r2SCAN run on orthorhombic LiBaLuS3 (No. 63) finished: Ba quadrupolar coupling constant C_Q (absolute value) = 12.5 MHz, highest pure quadrupole resonance frequency of barium = 6.61 MHz, V_zz(Lu) = 4.27 ×10²¹ V/m², (V_xx − V_yy)/V_zz at the Lu site = 0.34, Lu quadrupolar coupling constant C_Q (absolute value) = 361 MHz, highest pure quadrupole resonance frequency of lutetium = 76.4 MHz